{"compound": "cubic Laves phase ScNi₂", "method": "r²SCAN", "RMS Fermi velocity vF,rms [10⁵ m/s]": 3.08, "ωp,a [eV]": 3.40, "plasma frequency along the b axis [eV]": 3.40, "intraband plasma frequency for c-axis polarisation [eV]": 3.40}
{"compound": "Ag₄SiO₄", "space_group": "P4₂/n", "system": "(111) face", "method": "r²SCAN", "ionization energy [eV]": 6.10}